LAK + Landauer transport gives Mg at the Σ11 (113)[1-10] symmetric tilt grain boundary in fcc Ir (taking the place of iridium atoms, 1.17 solute atoms per square nanometre) (remark: the same calculation in r2SCAN missed its lab check on pure metals' clean boundaries; may not be converged) a ΔγGB (specific resistance change from the clean GB) of 0.097 fΩ m², a resistance–area product (RA) of 0.396 fΩ m², an average reflection probability R of 44.2 % and a ballistic Landauer conductance per unit area of 1.117 ×10¹⁵ S/m².
LAK + Landauer transport gives S substituting for Co at the Σ3 (112)[1-10] symmetric tilt grain boundary in fluorite CoSi2 (GB solute coverage = 0.96 atoms nm⁻²) (remark: the same calculation in r2SCAN missed its lab check on pure metals' clean boundaries; may not be converged) a ΔγGB (specific resistance change from the clean GB) of -0.29 fΩ m², a resistance–area product (RA) of 1.52 fΩ m², an average reflection probability R of 55.0 % and a ballistic Landauer conductance per unit area of 0.3628 ×10¹⁵ S/m².
PBEsol + Landauer transport gives Si substituting for Al at the Σ5 (310)[001] symmetric tilt grain boundary in L12 Al3Sc (GB solute coverage = 1.89 atoms nm⁻²) (remark: the same calculation in r2SCAN missed its lab check on pure metals' clean boundaries; may not be converged) a ΔγGB (specific resistance change from the clean GB) of -0.040 fΩ m², a resistance–area product (RA) of 1.72 fΩ m², an average reflection probability R of 50.0 % and a ballistic Landauer conductance per unit area of 0.2907 ×10¹⁵ S/m².
LAK + Landauer transport predicts that interstitial F at the Σ5 (210)[001] symmetric tilt grain boundary in CsCl-type RuAl (0.84 solute atoms per nm²) (remark: the same calculation in r2SCAN missed its lab check on pure metals' clean boundaries; may not be converged; the boundary changed form in its last relaxation) has a ΔγGB (specific resistance change from the clean GB) of 0.070 fΩ m², a resistance–area product (RA) of 2.01 fΩ m², an average reflection probability R of 72.8 % and a ballistic Landauer conductance per unit area of 0.3614 ×10¹⁵ S/m².
LAK + Landauer transport predicts that N-decorated Σ3 (111)[1-10] STGB of BCC Mo (interstitially segregated, 5.82 solute atoms per square nanometre) (remark: the same calculation in r2SCAN missed its lab check on pure metals' clean boundaries) has a ΔγGB (specific resistance change from the clean GB) of 0.432 fΩ m², a resistance–area product (RA) of 1.24 fΩ m², an average reflection probability R of 59.0 % and a ballistic Landauer conductance per unit area of 0.4768 ×10¹⁵ S/m².
LAK + Landauer transport predicts that the Al-decorated Σ9 (114)[1-10] symmetric tilt grain boundary in fcc Cu (taking the place of copper atoms, 3.69 solute atoms per square nanometre) (remark: the same calculation in r2SCAN missed its lab check on pure metals' clean boundaries; a lower structure may exist; may not be converged) has a ΔγGB (specific resistance change from the clean GB) of 0.085 fΩ m², a resistance–area product (RA) of 0.207 fΩ m², an average reflection probability R of 18.9 % and a ballistic Landauer conductance per unit area of 0.9159 ×10¹⁵ S/m².
r2SCAN + Landauer transport gives Ru at the Σ11 (113)[1-10] symmetric tilt grain boundary in fcc Rh (taking the place of rhodium atoms, 2.78 solute atoms per square nanometre) (remark: this method missed its lab check on pure metals' clean boundaries; the solute hardly binds there; the solute's site lies off the boundary plane; may not be converged) a ΔγGB (specific resistance change from the clean GB) of 0.029 fΩ m², a resistance–area product (RA) of 0.224 fΩ m², an average reflection probability R of 34.5 % and a ballistic Landauer conductance per unit area of 1.545 ×10¹⁵ S/m².
r2SCAN + Landauer transport predicts that Si at the (10-13)[1-210] symmetric tilt grain boundary in hcp Ru (substituting for Ru, 4.5 solute atoms per nm²) (remark: this method missed its lab check on pure metals' clean boundaries; may not be converged) has a ΔγGB (specific resistance change from the clean GB) of 0.34 fΩ m², a resistance–area product (RA) of 0.658 fΩ m², an average reflection probability R of 53.7 % and a ballistic Landauer conductance per unit area of 0.8152 ×10¹⁵ S/m².
LAK + Landauer transport predicts that Ag on the Ni site at the Σ3 (112)[1-10] symmetric tilt grain boundary of CsCl-type NiAl (GB solute coverage = 1.24 atoms nm⁻²) (remark: the same calculation in r2SCAN missed its lab check on pure metals' clean boundaries; may not be converged) has a ΔγGB (specific resistance change from the clean GB) of 0.005 fΩ m², a resistance–area product (RA) of 0.311 fΩ m², an average reflection probability R of 24.5 % and a ballistic Landauer conductance per unit area of 0.7889 ×10¹⁵ S/m².
PBEsol + Landauer transport predicts that the θ-CuAl2 (101)[010] symmetric tilt grain boundary with S replacing Al (GB solute coverage = 1.08 atoms nm⁻²) (remark: the same calculation in r2SCAN missed its lab check on pure metals' clean boundaries; a lower structure of the clean boundary exists; may not be converged) has a ΔγGB (specific resistance change from the clean GB) of 0.065 fΩ m², a resistance–area product (RA) of 0.702 fΩ m², an average reflection probability R of 41.5 % and a ballistic Landauer conductance per unit area of 0.5915 ×10¹⁵ S/m².
PBEsol + Landauer transport predicts that B_i at the (101) twin boundary in TiSi2 (C54) (solute loading 1.24 atoms nm⁻², a the shortest axis, c the longest) (remark: the same calculation in r2SCAN missed its lab check on pure metals' clean boundaries; the solute hardly binds there; the solute's site lies off the boundary plane; may not be converged) has a ΔγGB (specific resistance change from the clean GB) of 0.338 fΩ m², a resistance–area product (RA) of 1.31 fΩ m², an average reflection probability R of 45.7 % and a ballistic Landauer conductance per unit area of 0.3492 ×10¹⁵ S/m².
LAK + Landauer transport predicts that (111)-twinned MnP-type NiSi with Si replaced by Ni at the twin boundary (GB solute coverage = 0.88 atoms nm⁻²) (remark: the same calculation in r2SCAN missed its lab check on pure metals' clean boundaries; may not be converged) has a ΔγGB (specific resistance change from the clean GB) of -0.040 fΩ m², a resistance–area product (RA) of 1.58 fΩ m², an average reflection probability R of 49.0 % and a ballistic Landauer conductance per unit area of 0.3097 ×10¹⁵ S/m².